Calculated properties

| Crystal | Symmetry | Theory | Voigt–Reuss–Hill shear modulus [GPa] | Young's modulus E in the Hill approximation [GPa] | Stiffness matrix element C11 [GPa] | Stiffness matrix element C12 [GPa] | Stiffness matrix element C13 [GPa] | Stiffness matrix element C33 [GPa] |
|---|---|---|---|---|---|---|---|---|
| Cd3SnSe2Te2 | R3m, no. 160 | PET-MAD-S 1.6 (machine-learned potential) | 23.11 | 60.49 | 83.62 | 38.11 | 37.68 | 80.44 |